Computed values

1. HfMoTc (space group Cmcm), (131) surface: DFT-r2SCAN surface energy γ 2.67 J m⁻²
2. YbVO3 (space group Pnma): DFT-r2SCAN density 8.31 g cm⁻³, energy relative to the most stable decomposition products -47 meV atom⁻¹, cohesive energy Ec 6.20 eV/atom
3. TlPb₄Se₅ (space group I4/mmm), (112) surface plane: r2SCAN+rVV10 surface energy γ 0.39 J m⁻²
4. BiMg₈In₇Se₁₆S₄ (space group P3m1): HSE06+D3 total magnetic moment per atom 0.00 μ_B/atom
5. Nb₅GaSn₂ (space group I4/mcm), (001) surface plane: r2SCAN+rVV10 electron work function 3.94 eV
6. Y₂AsSe (space group P4/mmm), (110) surface plane: DFT-r2SCAN surface energy γ 0.67 J m⁻²
7. SrMg2Pd (space group Cmcm), neutral Sr vacancy, Sr-rich: DFT-r2SCAN defect formation enthalpy ΔHf 2.20 eV
8. K₂ZnO₂ (space group Ibam), (110) surface plane: r2SCAN+rVV10 ionisation energy I at the semilocal level 2.06 eV, electron affinity (semilocal DFT) -0.63 eV
9. orthorhombic zinc tin nitride (space group Pna2₁): r2SCANh heat of formation -0.09 eV/atom
10. Cs2SbF5 (space group Cmcm): r2SCAN+rVV10 calculated minimum direct band gap 5.49 eV
11. ScFeCo₂ (space group R3̄m): DFT-r2SCAN volume 13.6 A^3/atom
12. Hg₂GeS₄ (space group I4̄2m): DFT-HSE06 calculated minimum direct band gap 2.06 eV, density 5.56 g cm⁻³, energy relative to the most stable decomposition products -1 meV atom⁻¹
13. RbKSiS3 (space group C2/m): DFT-HSE06 calculated minimum direct band gap 3.94 eV, calculated fundamental gap including spin–orbit effects 3.88 eV, density 2.35 g cm⁻³, energy relative to the most stable decomposition products -2 meV atom⁻¹
14. alpha-trigermanium tetranitride, carbon replacing nitrogen (C(N)): r2SCAN, against HSE06's band edges defect donor level below the conduction band edge 2.19 eV, trap depth of the deepest defect level, relative to the nearest band edge 1.61 eV, acceptor ionisation energy (EA − EV) 2.27 eV, classical carrier capture barrier ΔEb 0.84 eV, peak position of the acceptor luminescence band 1.55 eV
15. MgAl₂GeN₄ (space group I4̄2m): DFT-r2SCAN E_surf of the energetically most favourable (001) termination 2.30 J m⁻²
16. copper(II) metavanadate (space group P1̄): r2SCAN+U heat of formation -2.00 eV/atom
17. Ta₅Ga₃N (space group P6₃/mcm): DFT-r2SCAN total magnetic moment per atom 0.00 μ_B/atom
18. In6WO12 (space group R-3), (0001) surface: DFT-PBEsol surface energy γ 0.68 J m⁻²
19. InAsS₄ (space group I4̄): evGW0 calculated Eg 3.66 eV
20. Mg3Ni2Ga (space group Fd-3m), (110) surface: DFT-r2SCAN (remark: on the Mg2Ni side of (110), next to Ga, Mg and Ni) r2SCAN energy of H₂ fragments coadsorbed on neighboring sites -0.67 eV
21. Na₂BrCl (space group P4/mmm): DFT-r2SCAN volume 24.3 A^3/atom
22. Ti₄GaSi₇ (space group I4̄m2), (106) surface plane: DFT-r2SCAN surface energy γ 1.88 J m⁻²
23. Er₄Sb₃Se (space group I4/mmm): r2SCAN+rVV10 bulk modulus B0 74 GPa
24. YZr₃N₄ (space group Pm3̄m): DFT-r2SCAN density 6.90 g cm⁻³, energy relative to the most stable decomposition products 51 meV atom⁻¹, cohesive energy Ec 6.96 eV/atom, density of states at the Fermi level 0.28 per eV per atom
25. minium (lead tetroxide): DFT-HSE06 calculated Eg 2.09 eV [lab value: band gap 2.14 eV (red lead)]
26. CaTi₂Rh₃ (space group P4/mmm): DFT-r2SCAN shear modulus G 53 GPa, Young's modulus of elasticity 140 GPa
27. Mg₅Al₂ (space group Ibam), (112) surface plane: DFT-r2SCAN surface energy γ 0.76 J m⁻²
28. Zn(NH3)CO3 (space group Pna21): r2SCAN+rVV10 shear modulus G 10 GPa, Young's modulus of elasticity 27 GPa
29. barium holmium tantalate (space group I4/m), (001) surface plane: DFT-r2SCAN cation-site CO adsorption energy -0.45 eV
30. CaAl2O4 (space group P21/m): r2SCAN+rVV10 total magnetic moment per atom 0.00 μ_B/atom
31. NaZnSb (space group P63/mmc): r2SCAN+rVV10 total magnetic moment per atom 0.00 μ_B/atom
32. Tb4Sb3Te (space group Pm-3m): r2SCAN+rVV10 density 7.98 g cm⁻³, energy relative to the most stable decomposition products 5 meV atom⁻¹, density of states at the Fermi level 0.23 per eV per atom